rutile MgF2 (space group P4_2/mnm, no. 136), substitutional O on the F site, 12.5% O by MGGAC (remark: doubtful) -> calculated widest gap near the Fermi level 4.303 eV [experimental value: undoped MgF2 (P42/mnm): band gap 12.0 eV]
Ga6P5Sb (space group Cm, no. 8), neutral P vacancy (site 1 of 3), 36-atom cell by HLE16 -> calculated widest gap near the Fermi level 0.714 eV, calculated gap between filled and empty levels 0.000 eV